First-principles data

Cu2B2SSe3 in #5 was studied in DFT-HSE06, where its computed band gap equals 2.39 eV. CsAlSe3 in #9 was studied in DFT-PBEsol (remark: without LO-TO splitting), where its top optical phonon equals 396 cm-1. Within DFT-r2SCAN, MgHg3S2Te2 in #6 (biaxially strained by +1.6% in the (001) plane, cell otherwise fixed) (remark: without LO-TO splitting) is found to have a top optical phonon of 332 cm-1. Within SevenNet-0 (machine-learned potential), HfPt2Cu in #139 is found to have an elastic constant C44 of 48.84 GPa, a Poisson's ratio (Hill average) of 0.412, a longitudinal speed of sound in a polycrystal of 4.033 km/s, a transverse speed of sound in a polycrystal of 1.558 km/s and an elastic Debye temperature of 209.4 K. Ti4Co2Al3Ga3 in I4/mmm was studied in r2SCAN+rVV10, where its volume equals 14.2 Å³/atom. Within DFT-r2SCAN, Pb2Ge3S2Se3 in R3m (at 0.5 GPa) is found to have a volume of 24.4 Å³/atom. MgVO2 in C2/m was studied in DFT-HSE06, where its computed band gap equals 2.85 eV. Within DFT-r2SCAN, Au2GeS3 in #36 is found to have a hole mass (harmonic mean over directions) of 0.678 m_e. Within MS-B86bl, Sr2CuO3 in Immm is found to have a density of states within about 0.2 eV of the Fermi level of 0.118 states/eV per atom. ScAl2Si in I4/mmm was studied in SevenNet-l3i5 (machine-learned potential) (remark: without LO-TO splitting), where its top optical phonon equals 332 cm-1. ScAgTe2 in #164 was studied in HSE06+D3, where its lattice constant a equals 4.175 Å, its lattice constant c equals 6.882 Å, its density equals 6.522 g/cm³, its mean distance to the nearest neighbour equals 2.944 Å and its shortest distance from Ag to another atom equals 2.997 Å. BaCu2GaGe in #119 was studied in DFT-HSE06 (remark: doubtful: it includes the strain energy of another functional's geometry), where its energy of formation equals -0.19 eV/atom.